At the harmonic transition-state theory on r2SCAN+rVV10//rev-vdW-DF2 level, HN(CH$_{3}$)$_{2}$(a) → N(CH$_{3}$)$_{2}$(a) + H(a) on the Si-terminated (111) face of CoSi$_{2}$ (remark: the same calculation in rev-vdW-DF2 missed its lab check on barriers) shows a lg(k$_{fwd}$/s⁻¹) at 200 °C of 5.3, a lg(k$_{fwd}$/s⁻¹) at 300 °C of 6.8, a lg(k$_{fwd}$/s⁻¹) at 400 °C of 7.8, a log10(k$_{rev}$/s⁻¹) at 300 °C, per site at unit coverages of 5.0 and a common logarithm of the reaction probability per molecule striking the surface from the gas at 300 °C of 0.0. According to harmonic transition-state theory on optB88-vdW//rev-vdW-DF2, dissociation of adsorbed BH$_{2}$OC(CH$_{3}$)(CHC(CH$_{3}$)(O)) into adsorbed BHOC(CH$_{3}$)(CHC(CH$_{3}$)(O)) and an adsorbed H atom on the (211) surface of Rh (remark: the same calculation in rev-vdW-DF2 missed its lab check on barriers) has a lg(k$_{fwd}$/s⁻¹) at 200 °C of 10.8, a lg(k$_{fwd}$/s⁻¹) at 300 °C of 11.3, a lg(k$_{fwd}$/s⁻¹) at 400 °C of 11.6 and a common logarithm of the reaction probability per molecule striking the surface from the gas at 300 °C of 0.0. At the harmonic transition-state theory on rev-vdW-DF2 level, the reaction Mo(CH2CHCH2)Cp(CO)2* → Mo(CH2CHCH2)(CO)2* + (Cp)* on Mo(110) precovered with 1.7 CH2CHCH2 per nm² (slab area 1.75 × 10⁻¹⁴ cm² per cell) (remark: this method missed its lab check on clean surfaces' barriers; an adsorbed state may be short-lived; a lower path may have been missed; only an estimate, as no saddle converged; may be too fast, as any rise to the separated fragments isn't counted; DFT didn't follow the whole path) shows a lg(k$_{fwd}$/s⁻¹) at 200 °C of -16.2, a lg(k$_{fwd}$/s⁻¹) at 300 °C of -10.8 and a lg(k$_{fwd}$/s⁻¹) at 400 °C of -7.1. At the harmonic transition-state theory on r2SCAN+rVV10//rev-vdW-DF2 level, *SiHN(C(CH$_{3}$)(NCH$_{3}$))(CH$_{3}$) → *SiN(C(CH$_{3}$)(NCH$_{3}$))(CH$_{3}$) + *H over Ru(0001) (remark: the same calculation in rev-vdW-DF2 missed its lab check on barriers) shows a lg(k$_{fwd}$/s⁻¹) at 200 °C of 10.9, a lg(k$_{fwd}$/s⁻¹) at 300 °C of 11.3, a lg(k$_{fwd}$/s⁻¹) at 400 °C of 11.6 and a log10(k$_{rev}$/s⁻¹) at 300 °C, per site at unit coverages of 9.3. According to harmonic transition-state theory on rev-vdW-DF2, the elementary step IrF$_{6}$* → IrF$_{5}$* + F* on Al-covered Ir(111) with 11.6 preadsorbed Al atoms per nm² (slab area 1.03 × 10⁻¹⁴ cm² per cell) (remark: this method missed its lab check on clean surfaces' barriers; the surface itself rearranges; an adsorbed state may be short-lived; it may split as it lands; the search may have missed a lower arrangement of the layer; no saddle was found on the path; may be too fast, as any rise to the separated fragments isn't counted; further bonds break past the saddle) has a lg(k$_{fwd}$/s⁻¹) at 200 °C of 13.0, a lg(k$_{fwd}$/s⁻¹) at 300 °C of 13.1 and a lg(k$_{fwd}$/s⁻¹) at 400 °C of 13.1. According to harmonic transition-state theory on rev-vdW-DF2, the decomposition of adsorbed SiIOH to adsorbed SiOH and adsorbed I on the silicon-terminated (10$\bar{1}$1) face of hexagonal MoSi$_{2}$ (remark: this method missed its lab check on barriers; the saddle has no imaginary mode on a rigid slab; the barrier may be too low, as DFT didn't follow the whole path) has a lg(k$_{fwd}$/s⁻¹) at 200 °C of 9.4, a lg(k$_{fwd}$/s⁻¹) at 300 °C of 10.2 and a lg(k$_{fwd}$/s⁻¹) at 400 °C of 10.7. At the harmonic transition-state theory on optB88-vdW//rev-vdW-DF2 level, H loss from TaH$_{2}$* to give TaH* and H* on the N-terminated (10$\bar{1}$1) facet of epsilon-TaN (remark: the same calculation in rev-vdW-DF2 missed its lab check on barriers; no saddle, as the path falls straight to the products) shows a lg(k$_{fwd}$/s⁻¹) at 200 °C of 8.2, a lg(k$_{fwd}$/s⁻¹) at 300 °C of 9.0, a lg(k$_{fwd}$/s⁻¹) at 400 °C of 9.6 and a log10(k$_{rev}$/s⁻¹) at 300 °C, per site at unit coverages of 9.1. At the harmonic transition-state theory on optB88-vdW//rev-vdW-DF2 level, HF* + * → F* + H* on Si-terminated Mo$_{5}$Si$_{3}$(110), with * a surface site (remark: the same calculation in rev-vdW-DF2 missed its lab check on barriers) shows a lg(k$_{fwd}$/s⁻¹) at 200 °C of 9.4, a lg(k$_{fwd}$/s⁻¹) at 300 °C of 9.7, a lg(k$_{fwd}$/s⁻¹) at 400 °C of 10.0, a log10(k$_{rev}$/s⁻¹) at 300 °C, per site at unit coverages of -2.2 and a common logarithm of the reaction probability per molecule striking the surface from the gas at 300 °C of -2.2. At the harmonic transition-state theory on optB88-vdW//rev-vdW-DF2 level, the elementary step AlH(CH$_{3}$)F* + * → AlHF* + CH$_{3}$* on Al-terminated Al$_{3}$Ta(110) (remark: the same calculation in rev-vdW-DF2 missed its lab check on barriers) shows a lg(k$_{fwd}$/s⁻¹) at 200 °C of 3.8, a lg(k$_{fwd}$/s⁻¹) at 300 °C of 5.4, a lg(k$_{fwd}$/s⁻¹) at 400 °C of 6.6, a log10(k$_{rev}$/s⁻¹) at 300 °C, per site at unit coverages of 10.8 and a common logarithm of the reaction probability per molecule striking the surface from the gas at 300 °C of 0.0. According to harmonic transition-state theory on rev-vdW-DF2, MoO(HCl)(NH)* dissociation to MoO(NH)* + HCl* on β-Mo$_{2}$N(001) (Mo/N termination) (remark: this method missed its lab check on barriers; the barrier may be far too high, as the path may not begin at the reactant's lowest pose; only an estimate, as no saddle converged) has a lg(k$_{fwd}$/s⁻¹) at 200 °C of 2.2, a lg(k$_{fwd}$/s⁻¹) at 300 °C of 4.0, a lg(k$_{fwd}$/s⁻¹) at 400 °C of 5.3 and a log10(k$_{rev}$/s⁻¹) at 300 °C, per site at unit coverages of 2.6. At the harmonic transition-state theory on r2SCAN+rVV10//rev-vdW-DF2 level, the elementary step CH$_{3}$C* → CH$_{2}$C* + H* at the Al/Co-terminated (110) surface of CoAl (remark: the same calculation in rev-vdW-DF2 missed its lab check on barriers; the slab's lower magnetic state isn't used) shows a lg(k$_{fwd}$/s⁻¹) at 200 °C of 7.2, a lg(k$_{fwd}$/s⁻¹) at 300 °C of 8.1, a lg(k$_{fwd}$/s⁻¹) at 400 °C of 8.7 and a log10(k$_{rev}$/s⁻¹) at 300 °C, per site at unit coverages of 4.7. According to harmonic transition-state theory on r2SCAN+rVV10//rev-vdW-DF2, the reaction cyclo[CCCHCHCH]* → CHCHCHCC* on Ni/Si-terminated NiSi(111) (remark: the same calculation in rev-vdW-DF2 missed its lab check on barriers; the surface itself rearranges) has a lg(k$_{fwd}$/s⁻¹) at 200 °C of -10.1, a lg(k$_{fwd}$/s⁻¹) at 300 °C of -6.0, a lg(k$_{fwd}$/s⁻¹) at 400 °C of -3.2 and a log10 of the reverse rate constant in s⁻¹ at 300 °C of -0.2. According to harmonic transition-state theory on RPBE//rev-vdW-DF2, the reaction TiCpCl3* + H* → TiCpCl2* + HCl* on Al-terminated γ-TiAl(110) (remark: may include the slab's own magnetism; probably too high; only an estimate, as no saddle converged) has a log10 of the forward reaction rate per site in s⁻¹ at unit coverages and 200 °C of 1.6, a log10 of the forward reaction rate per site in s⁻¹ at unit coverages and 300 °C of 3.8, a log10 of the forward reaction rate per site in s⁻¹ at unit coverages and 400 °C of 5.3 and a log10(k$_{rev}$/s⁻¹) at 300 °C, per site at unit coverages of 12.5. At the harmonic transition-state theory on RPBE//rev-vdW-DF2 level, the reaction Al(C2H5)2(acac)* → Al(C2H5)(acac)* + C2H5* on Al-terminated θ-CuAl2(001) (acac: acetylacetonate) shows a lg(k$_{fwd}$/s⁻¹) at 200 °C of 4.6, a lg(k$_{fwd}$/s⁻¹) at 300 °C of 6.0, a lg(k$_{fwd}$/s⁻¹) at 400 °C of 7.1, a log10(k$_{rev}$/s⁻¹) at 300 °C, per site at unit coverages of 1.9 and a common logarithm of the reaction probability per molecule striking the surface from the gas at 300 °C of -13.0. At the harmonic transition-state theory on rev-vdW-DF2 level, the reaction CHOH* → CH* + OH* on Co/Si-terminated CoSi(100) (remark: this method missed its lab check on barriers) shows a lg(k$_{fwd}$/s⁻¹) at 200 °C of 5.1, a lg(k$_{fwd}$/s⁻¹) at 300 °C of 6.4, a lg(k$_{fwd}$/s⁻¹) at 400 °C of 7.4 and a log10(k$_{rev}$/s⁻¹) at 300 °C, per site at unit coverages of -2.6. According to harmonic transition-state theory on optB88-vdW//rev-vdW-DF2, the reaction HF* → F* + H* on Al/Ni-terminated NiAl(110) (remark: the same calculation in rev-vdW-DF2 missed its lab check on barriers) has a lg(k$_{fwd}$/s⁻¹) at 200 °C of 11.9, a lg(k$_{fwd}$/s⁻¹) at 300 °C of 11.9, a lg(k$_{fwd}$/s⁻¹) at 400 °C of 11.8, a log10(k$_{rev}$/s⁻¹) at 300 °C, per site at unit coverages of 2.3 and a common logarithm of the reaction probability per molecule striking the surface from the gas at 300 °C of -0.3. At the harmonic transition-state theory on RPBE//rev-vdW-DF2 level, the reaction (Cp)* → cyclo[CCHCHCHCH]* + H* on Si-terminated C49-TiSi2(021) (axes a < c < b) shows a lg(k$_{fwd}$/s⁻¹) at 200 °C of 6.3, a lg(k$_{fwd}$/s⁻¹) at 300 °C of 7.5, a lg(k$_{fwd}$/s⁻¹) at 400 °C of 8.4 and a log10(k$_{rev}$/s⁻¹) at 300 °C, per site at unit coverages of 8.2. At the harmonic transition-state theory on RPBE//rev-vdW-DF2 level, the reaction Ti(NH2)F4* → Ti(NH2)F3* + F* on N/Ti-terminated TiN(100) shows a lg(k$_{fwd}$/s⁻¹) at 200 °C of -1.2, a lg(k$_{fwd}$/s⁻¹) at 300 °C of 1.3, a lg(k$_{fwd}$/s⁻¹) at 400 °C of 3.0 and a log10(k$_{rev}$/s⁻¹) at 300 °C, per site at unit coverages of 0.8. At the harmonic transition-state theory on rev-vdW-DF2 level, the reaction Al(C2H5)(Cp)* → Al(Cp)* + C2H5* on Al-terminated RuAl(100) (remark: this method missed its lab check on barriers) shows a lg(k$_{fwd}$/s⁻¹) at 200 °C of 6.9, a lg(k$_{fwd}$/s⁻¹) at 300 °C of 8.2, a lg(k$_{fwd}$/s⁻¹) at 400 °C of 9.2 and a log10(k$_{rev}$/s⁻¹) at 300 °C, per site at unit coverages of 10.3. According to harmonic transition-state theory on rev-vdW-DF2, the elementary step SiHI* → SiI* + H* on the Ni-terminated (100) surface of δ-Ni$_{2}$Si (axes b < a < c) (remark: this method missed its lab check on barriers) has a lg(k$_{fwd}$/s⁻¹) at 200 °C of 11.2, a lg(k$_{fwd}$/s⁻¹) at 300 °C of 11.6 and a lg(k$_{fwd}$/s⁻¹) at 400 °C of 11.8.